Calculations on SnRaNa2S4 [No. 121] with r2SCAN+rVV10 yield a field gradient Vzz (Sn) of 1.40 ×10²¹ V/m², a field gradient's asymmetry (Sn) of 0.00, a field gradient Vzz (S) of 13.3 ×10²¹ V/m², a field gradient's asymmetry (S) of 0.12, a quadrupole coupling size (S) of 22.3 MHz and a highest NQR line (S) of 11.2 MHz.
With r²SCAN, we obtain for Zn7CuNi4 [No. 2] a field gradient Vzz (Cu) of -3.87 ×10²¹ V/m², a field gradient's asymmetry (Cu) of 0.26, a quadrupole coupling size (Cu) of 20.6 MHz and a highest NQR line (Cu) of 10.4 MHz.